First-principles data

Hf4C2AsS in P-6m2 / PBEsol / heat of formation: -1.3 eV/atom
Cu3AuSn6 in R-3m / HSE06 / heat of formation: 0.0 eV/atom
C6H10INPbS2 in P-1 / vdW-DF3-opt1 (remark: doubtful: it includes the strain energy of another functional's geometry) / heat of formation: -0.2 eV/atom
Se2Br in C2/m / RPA@r2SCAN (remark: doubtful: it includes the strain energy of another functional's geometry) / heat of formation: 0.0 eV/atom
CsGaSe3 in Cc / HSE06 / heat of formation: -0.9 eV/atom
BaGe2O5 in C2/m / PBEsol / heat of formation: -2.1 eV/atom
W6S3O in Amm2 / mBEEF (remark: doubtful: it includes the strain energy of another functional's geometry) / heat of formation: -0.1 eV/atom
C7H7BrO4 in P-1 / LDA (remark: doubtful: it includes the strain energy of another functional's geometry) / heat of formation: -0.6 eV/atom
ordered Cd0.4Zn0.6S0.2Te0.8 in R3m / HSE06 / heat of formation: -0.6 eV/atom
SnPTe3 in P-1 / BEEF-vdW (remark: doubtful: it includes the strain energy of another functional's geometry) / heat of formation: 0.0 eV/atom
MgBeCd4S6 in Cm / revTPSS (remark: doubtful: it includes the strain energy of another functional's geometry) / heat of formation: -0.8 eV/atom
Au2CuZn in P4/mmm / PBEsol / heat of formation: -0.1 eV/atom